the reaction Co(iPr-dad)2(g) + 2 SiH4(g) → CoSi2(s) + 2 CH3CN(g) + 6 C2H2(g) + 8 H2(g) + 2 NH3(g), iPr-dad: 1,4-diisopropyl-1,4-diazabutadiene by ωB97M(2) with measured sublimation enthalpies and rev-vdW-DF2's formation energy of the solid (remark: the same calculation in ωB97M-V missed its lab check) → reaction enthalpy at 298 K 13.70 eV